Simulation summary

[HSE06 hybrid DFT] a-HfO2/a-InGa3Zn2O8 interface with a nearby oxygen vacancy, interface 2, depth 5.0 Å into a-InGa3Zn2O8, CN(Ga) = 2, CN(In) = 1 (remark: one site in one model): net magnetic moment (spin only) in charge state +2 = 0.00 μB, minimum Ga–Ga distance across the vacancy (q = +2) = 3.38 Å
[HSE06 hybrid DFT] V_O + N near the interface of a-Al2O3 on a-InGaZnO4, within non-crystalline InGaZnO4, 2.5 Å from interface no. 2 (remark: one site in one model): net magnetic moment (spin only) in charge state +2 = 1 μB, shortest bond length of the N atom, to O, charge state +2 = 1.329 Å, IAO charge on the nitrogen atom (q = +2) = -0.26 e, maximum Hirshfeld spin moment on a single atom (N), charge state +2 = 0.64 μB